Compound; Space group; Case; Functional; Ionization potential [eV]
olivine-type GaYCaO4; -; (010) facet, a half-occupied layer of Ca termination above O, from the bulk band edges; HSE06; 6.57
LaCsP4O12; P21, no. 4; (100) facet, O termination above a half-occupied layer of O and PO, from the bulk band edges; HSE06; 9.29
GaSbS3; Pnma, no. 62; (111) facet, S (out of GaS) termination above GaS, SbS, Ga (out of GaS) and S, from the bulk band edges; HSE06; 6.61
Ag2MgSnS4; I-4; (112) surface, ending in half a plane of S over Ag2MgSn, from the bulk band edges; HSE06; 7.59